DFT results

crystal; space group; case; theory; result
Sc8BiSbTe6; Fmm2; -; HSE06 hybrid DFT; volume per atom 25.8 Å3/atom
TiIrCo2; P4/mmm; hafnium-on-titanium substitution, 1 in 8; r2SCAN meta-GGA; near-Fermi-level density of states (DOS, window half-width ≈ 0.4 eV) 1.006 states/eV per atom